Calculated properties

| Crystal | Space group | Theory | Result |
|---|---|---|---|
| Cu3K2SiF12 | Pn-3m | r²SCAN+rVV10 | density 3.71 g/cm³; energy above competing phases 64 meV/atom |
| InCsO2 | P4/nmm | r2SCAN meta-GGA | computed least direct gap 1.37 eV |
| BiAgCa | Pnma | r²SCAN+rVV10 | density 7.57 g/cm³; cohesive energy 3.28 eV/atom; states at Fermi level 0.004 per eV per atom |
| Cr4MnCu3O12 | Im-3 | r2SCAN meta-GGA | net magnetic moment 0.00 μB/atom |